crystal & space group & system & theory & remark & formation energy with Fermi level at valence band top (charge -5) [eV] \\
\hline
rhombohedral NbLiO$_3$ & R3c, rhombohedral & Zn$_{\mathrm{Nb}}$, under the most favourable growth conditions for the dopant, Δμ_Zn = -2.19 eV and Δμ_Nb = -7.72 eV relative to the elemental phases & r2SCAN with HSE06 band edges & the defect may not keep this charge in a larger cell; not checked against measurements & 20.00 \\